monoclinic ZrO₂ (P21/c) (lattice-matched to the polar phase's (101) plane under -3% biaxial strain, in its own preferred orientation by energy) was studied in HSE06 on r²SCAN+rVV10 geometries (remark: not checked against measurements; the monoclinic phase is strongly distorted), where its energy relative to the polar Pca21 film equals -33.0 meV per formula unit.
The reaction Ga-O-H* + Zr(NMe2)4 → Ga-O-Zr(NMe2)3* + HNMe2 (next cycle's ligand exchange; following O-H* + GaMe3 → O-GaMe2* + CH4 and then O-GaMe2* + H2O → O-GaMe(OH)* + CH4 and then O-GaMe(OH)* + H2O → O-Ga(OH)2* + CH4; the grafted Ga is bonded to one O and one OH of the surface) on α-cristobalite SiO₂(101) surface with 4.9 single silanol groups/nm² (cell area 1.63 nm²) was studied in HSE06-D3(BJ)//r²SCAN+rVV10 (remark: other bonds change too; the starting surface has a lower form), where its calculated gap of the thin slab with its surface states (at the transition state) equals 4.54 eV, its calculated gap of the thin slab with its surface states (after the step, with any gaseous product gone) equals 4.64 eV, its highest occupied level of the slab (after the step, with any gaseous product gone, relative to vacuum) equals -5.78 eV and its lowest unoccupied level of the slab (after the step, with any gaseous product gone, relative to vacuum) equals -1.14 eV.
Within HSE06 on r²SCAN geometries, an In atom (bonded to 5 O; to 6 O without the defect; 3.93 Å from the defect) at an O vacancy holding two H (charge 0; as two H on metals; the missing O was bonded to 2 In and 2 Ga; nearest metals In at 1.9 Å, Ga at 2.1 Å, In at 2.1 Å, Ga at 2.9 Å and Ga at 3.4 Å) in amorphous In-Ga oxide (In:Ga = 2:1) (remark: such values missed their lab check, which had only other elements; a learned potential made the glass; includes a lasting rearrangement of the glass) is found to have a quadrupole coupling C_Q of ¹¹⁵In of 257 MHz.
The point defect Li_Sr in cubic SrTiO₃ was studied in HSE, where its displacement of the Li atom from the lattice site (charge +1) equals 0.83 Å.
monoclinic (P21/c) Hf0.5Zr0.5O2 with Y on 3.12% of the cation sites and F on 1.56% of the anion sites (stress-free, one quasi-random Zr16Hf15YO63F cell) was studied in r²SCAN (remark: not checked against measurements), where its calculated band gap (counting any defect levels) equals 4.3 eV.
Within HSE06 on r²SCAN geometries, a Ga atom (bonded to 4 O; 3.26 Å from the defect) at an O vacancy (charge 0; the missing O was bonded to 4 Zn; nearest metals Zn at 1.8 Å, Zn at 1.8 Å, Zn at 1.9 Å, Zn at 3.0 Å and Ga at 3.3 Å) in gallium zinc oxide (amorphous, 1 Ga per 1 Zn) (remark: such values missed their lab check; a learned potential made the glass) is found to have a quadrupole coupling C_Q of ⁷¹Ga of -10.4 MHz.
the transition state of the gas-phase protolysis Ru(C2H5)Cp(CO)2 + HBr → Ru(C2H5)Br(CO)2 + CpH (S = 0 pathway) was studied in ωB97X-D3(BJ), where its Ru-C distance (breaking bond) equals 2.27 Å, its Ru-C Mayer bond order (breaking bond) equals 1.53, its H-Br distance (breaking bond) equals 2.05 Å, its H-Br Mayer bond order (breaking bond) equals 0.31, its Ru-Br distance (forming bond) equals 3.48 Å and its Ru-Br Mayer bond order (forming bond) equals 0.15.
Within r²SCAN, F diffusion along the Σ11 (113)[11̄0] symmetric tilt grain boundary in fcc Ir (remark: this method missed its lab check) is found to have an energy of the substitutional F above the most stable state of F there of 0.00 eV, an energy of the pair of substitutional F and a vacancy on Ir sites above the most stable state of F there of 0.60 eV and an energy of the interstitial F above the most stable state of F there of 2.24 eV.
The band of the Si-H stretch of SiH bonded to three Si (one mode per cell) at the reacting site after the step Ge2H6(g) → Ge2H5* + H* (at two bonded surface atoms (bare Si and bare Si)) on Si(110) slab with H atoms on the remaining surface sites (1.3 nm² surface cell) was studied in r²SCAN+rVV10 (remark: not checked against measurements; the product may have lower forms), where its infrared intensity (per cell, field normal to the surface) equals 8.3 km/mol.
rock salt Zn0.67Mg0.33O with Sr on 4.17% of the cation sites (stress-free, one quasi-random Zn30Mg16Sr2O48 cell) was studied in r²SCAN+rVV10, where its effective coordination number of Zn equals 5.9, its mean bond length of Zn equals 2.137 Å, its effective coordination number of Mg equals 5.9, its mean bond length of Mg equals 2.109 Å, its effective coordination number of Sr equals 6.0 and its mean bond length of Sr equals 2.328 Å.
a near-interface O vacancy complexed with 2 H atoms at Si₄O₅N₂/Si(001) (0.6 Å on the silicon side of interface no. 2) was studied in r²SCAN (remark: one site in one model; a metastable level in HSE06; the same calculation in HSE06 missed its lab check), where its transition level above valence band of Si (+2/+1) equals 0.27 eV.
Within DD-RSH-CAM, Na at the Sc position in cubic scandium oxide (8a site, CN = 6 (O), d_avg = 2.12 Å) (remark: a charge may not be stable) is found to have an emission width at 300 K (electron capture at charge -1) of 0.78 eV.